When CoHfP in Pnma, no. 62 is calculated with r²SCAN, the density is 11.10 g cm⁻³, the decomposition energy (negative if stable) is -91 meV atom⁻¹, the cohesive energy (E_coh) is 5.92 eV per atom and the Fermi-level density of states is 0.10 per eV per atom. When Mn3Ti2Zr in R3m, no. 160 (double counting: fixed, bands: pbesol, kelvin: 600) is calculated with PBEsol+DMFT at 600 K with a fixed double counting, paramagnetic, the DMFT gap in the paramagnetic phase is 0.0 eV, the mass enhancement m*/m from DFT+DMFT is 2.22, the DMFT Sommerfeld coefficient Cel/T per formula unit is 43.8 mJ/(mol K²), the maximum persistent local moment μ_loc (one Cartesian component, paramagnetic DMFT) is 1.24 Bohr magnetons and the largest DMFT instantaneous on-site magnetic moment (z component) is 2.48 Bohr magnetons. When B2BaO6Zr in R-3c, no. 167 is calculated with HSE06, the calculated smallest valence-to-conduction band separation at the same k-point is 6.04 eV. We ran r²SCAN+rVV10 on INSn2 in C2/c, no. 15 and found that its formation energy per atom is -0.11 eV per atom. When NdNi2O6Sb in C2/m, no. 12 is calculated with r²SCAN+U+rVV10, the formation energy per atom is -1.78 eV per atom. We ran r²SCAN on GeMnTi in P-62m, no. 189 and found that its G is 76 GPa and its E is 186 GPa. We ran r²SCAN+U on Co3F12Fe in P-1, no. 2 and found that its largest atom-resolved magnetic moment is 4.08 Bohr magnetons, its saturation magnetisation μ_0M_s is 0.02 T and its energy of the lowest non-ferromagnetic order relative to the ferromagnetic state is -112 meV per magnetic atom. When AlO4P in Imma, no. 74 is calculated with r²SCAN, the formation energy per atom is -2.63 eV per atom. In the lab, AlO4P (hexagonal, P3121) shows a formation enthalpy of -1734 kJ/mol (298.15 K).